Calculated properties

Within r2SCAN+D3(BJ), an ultrathin sheet of Bi2Sb3GaTe9 (No. 8) (1-layer) is found to have a mean NN distance of 2.939 Å, a z_max − z_min of the atomic positions of 7.533 Å, a unit-cell edge length a of 4.229 Å and a cell parameter along the b axis of 22.36 Å.
Within DFT (PBEsol), FeCrVSi(1 1 0) (No. 216) (d_slab = 8.0 Å) is found to have a mean NN distance of 2.377 Å, a film thickness measured between the outermost atomic centers of 6.158 Å and a minimum atomic pair distance r_min of 2.328 Å.
Within r2SCAN meta-GGA, VTaB4(11-20) (No. 191) (d_slab = 9.1 Å) is found to have a mean NN distance of 1.941 Å, a film thickness measured between the outermost atomic centers of 7.633 Å and a minimum atomic pair distance r_min of 1.719 Å.
Within r2SCAN meta-GGA, Ti6BP2(10-10) (No. 189) (d_slab = 16.9 Å) is found to have a mean NN distance of 2.446 Å, a film thickness measured between the outermost atomic centers of 15.55 Å and a minimum atomic pair distance r_min of 2.301 Å.
The (001) surface of Hf2Zr3N5 (I4/mmm) (11.3 Å film) was studied in r2SCAN meta-GGA, where its mean NN distance equals 2.222 Å, its film thickness measured between the outermost atomic centers equals 9.285 Å and its minimum atomic pair distance r_min equals 2.132 Å.
Within DFT (PBEsol), HgTb(1 1 0) (No. 221) (d_slab = 10.4 Å) is found to have a mean NN distance of 3.124 Å, a film thickness measured between the outermost atomic centers of 7.807 Å and a minimum atomic pair distance r_min of 3.112 Å.
IrSi(0 1 0) (No. 14) (d_slab = 20.5 Å) was studied in r2SCAN meta-GGA, where its mean NN distance equals 2.393 Å, its film thickness measured between the outermost atomic centers equals 18.77 Å and its minimum atomic pair distance r_min equals 2.313 Å.
An ultrathin sheet of HgCa2Br6 (No. 12) (3-layer) was studied in r2SCAN+D3(BJ), where its mean NN distance equals 2.862 Å, its z_max − z_min of the atomic positions equals 15.86 Å and its average layer-to-layer distance equals 6.309 Å.